orthorhombic Bi2SiO5 (Cmc21), +2.4% shear strain between [001] and [010] by DD-RSH-CAM+SOC → theoretical minimum vertical band gap 4.671 eV
NaLiHg2I6 (Cm) by r2SCAN → lowest optical phonon frequency at Γ (imaginary shown as negative) 11.68 1/cm, ε∞ (isotropic average) 4.488, zero-frequency electronic refractive index (directional average) 2.118